Computed values

| formula | space group | functional | result |
|---|---|---|---|
| Cu2Cr3SbSe8 | R-3m | r2SCAN | ΔEf -0.60 eV per atom |
| BaSrI4 | Pm, monoclinic | r2SCAN+rVV10 | ΔEf -2.00 eV per atom |
| SrAlTaO5 | C2/c | HSE06 | calculated band gap 5.90 eV |
| Nd3Fe2Ni9B4 | P6/mmm, hexagonal | r2SCAN | crystal density 8.25 g/cc; total DOS at the Fermi energy 0.476 per eV per atom |
| CsTlHgF6 | P312, trigonal | r2SCAN+rVV10 | V/N 21.6 Å³/atom |
| Sr2AsI | R-3m | r2SCAN+rVV10 | crystal density 4.42 g/cc; formation energy ΔEcp relative to the most competing phases -57 meV atom⁻¹; cohesive energy Ec 3.81 eV per atom |
| LiCrS2 | I41/amd, tetragonal | HSE06 | calculated direct gap Eg^dir 1.64 eV |
| Dy2Rh2Sn | P4/mbm, tetragonal | PBE | crystal density 10.18 g/cc; formation energy ΔEcp relative to the most competing phases 69 meV atom⁻¹; total DOS at the Fermi energy 0.79 per eV per atom |